Task: estimate the r2SCAN+rVV10 result for amorphous C95H5 at 3.457 g/cm³ (remark: a learned potential made the glass; the glass is under strong stress; this method failed its lab check; its conductivities tend to be low).
Answer: Allen-Feldman thermal conductivity at 300 K 2.73 W m⁻¹ K⁻¹ and coefficient of thermal diffusivity at 300 K 1.42 mm²/s